Simulation summary

Q: What does DFT (PBEsol) give for Ru3HfSi4 [Pm, #6]?
A: The mean distance from the Ru site to its first shell of neighbours is 2.507 Å.

Task: estimate the r2SCAN meta-GGA result for Ru3Ge4 [C2/m, #12].
Answer: mean distance from the Ru site to its first shell of neighbours 2.611 Å